At the rSCAN level, tetragonal Ni₂AuIn (space group P4/mmm) (remark: doubtful: it includes the strain energy of another functional's geometry) shows an E_form of -0.1 eV per atom.
According to PBEsol, rhombohedral Zr₄N₃ (space group R3m) (+0.8% isotropic strain within the (0001) plane) has a computed band-gap energy of 0.0 eV.